Computed values

Task: estimate the HSE06 result for the point defect Si<sub>Sc</sub><sup>×</sup> in ScMnRuSi<sub>2</sub> [I-4m2] (periodic cell with 25 atoms).
Answer: electronic density of states near the Fermi level (within about 0.4 eV) 0.306 states/eV per atom, spin polarization near the Fermi level 6.90 %, net μ<sub>spin</sub> per cell 15.33 Bohr magnetons and highest spin magnetic moment among all atomic sites 3.514 Bohr magnetons

Task: estimate the PBEsol result for the point defect Ni<sub>Si</sub> (4-fold site) in Sr<sub>2</sub>MgAu<sub>4</sub>Si<sub>3</sub> [P-4m2] (1 out of 12).
Answer: electronic density of states near the Fermi level (within about 0.4 eV) 0.446 states/eV per atom

Task: estimate the MVS result for the point defect Ir<sub>In</sub> in TiAl3-type Pd<sub>3</sub>In (1 out of 8).
Answer: electronic density of states near the Fermi level (within about 0.4 eV) 0.622 states/eV per atom

Task: estimate the HSE06 result for the (010) surface of IrB [Pnma] (7.7 Å film).
Answer: electronic density of states near the Fermi level (within about 0.4 eV) 0.161 states/eV per atom

Task: estimate the SOGGA11 result for the point defect As<sub>Cu</sub><sup>×</sup> (site 2 of 2) in Zr<sub>2</sub>Cu<sub>2</sub>GeSiAs<sub>2</sub> [P-4m2] (periodic cell with 32 atoms).
Answer: electronic density of states near the Fermi level (within about 0.4 eV) 0.277 states/eV per atom

Q: What does r2SCAN+SOC give for NbRu<sub>2</sub>Pt [P4/mmm]?
A: The electronic density of states near the Fermi level (within about 0.4 eV) is 0.723 states/eV per atom.

Q: What does r2SCAN give for Sc<sub>6</sub>Zn<sub>5</sub>Sn [Cmmm]?
A: The electronic density of states near the Fermi level (within about 0.4 eV) is 0.649 states/eV per atom.

Q: What does r2SCAN+D3(BJ) give for the point defect Nb<sub>i</sub><sup>×</sup> in Nb<sub>2</sub>MoSe<sub>6</sub> [P-1] (periodic cell with 36 atoms)?
A: The electronic density of states near the Fermi level (within about 0.4 eV) is 0.333 states/eV per atom.

Q: What does HSEsol give for a neutral Ca vacancy in Ca2Pd3AgSb4 [P-4m2] (30-atom cell)?
A: The electronic density of states near the Fermi level (within about 0.4 eV) is 0.376 states/eV per atom.

Q: What does PBEsol give for the point defect W<sub>Hf</sub> (site 1 of 2) in CaHf<sub>4</sub>S<sub>8</sub> [R-3m] (1 out of 8)?
A: The electronic density of states near the Fermi level (within about 0.4 eV) is 0.313 states/eV per atom.

Q: What does r2SCAN give for YScAgCu [P4mm]?
A: The electronic density of states near the Fermi level (within about 0.4 eV) is 0.720 states/eV per atom.

Task: estimate the LDA result for Ga substituting for Ge (site 3 of 7) in Ge7C [Pm] (1 in 28).
Answer: electronic density of states near the Fermi level (within about 0.4 eV) 0.124 states/eV per atom